- monoclinic Cu2Na3O6Sb in #12: PBEsol (remark: not the ground state) largest atomic spin magnetic moment 0.595 Bohr magnetons